LDA on r2SCAN+rVV10 geometries run on free-standing (101) slab of polar orthorhombic (Pca21) Hf0.5Zr0.5O2 with 8 cation layers, [001] polar axis, Hf and Zr on alternating atomic planes, H2O adsorbed on both surfaces at 4 per 37 Å² each (remark: not checked against measurements; it may have no barrier to the lower form; some molecules are loosely bound and turn easily; sensitive to the arrangement of H; only metastable) finished: vacuum level step across the film (positive-polarization side minus negative-polarization side) = -2.07 eV
LDA on r2SCAN+rVV10 geometries run on free-standing (001) slab of polar orthorhombic (Pca21) HfO2 with 6 cation layers, polar c axis, 1 HF adsorbed on each surface per 26 Å² cell, surfaces labeled by the as-cut polarization (remark: not checked against measurements; the film left that phase as it relaxed, and what it became depends on the search; sensitive to the arrangement of H) finished: vacuum level step across the film (positive-polarization side minus negative-polarization side) = 1.08 eV
PBEsol on r2SCAN+rVV10 geometries run on free-standing (111) slab of polar orthorhombic (Pca21) ZrO2 with 5 cation layers, c-axis polarization, per 46 Å² cell: 1 extra F⁻ on the positive side, 1 extra H⁺ on the negative side (remark: not checked against measurements; sensitive to the arrangement of H) finished: vacuum level step across the film (positive-polarization side minus negative-polarization side) = 1.08 eV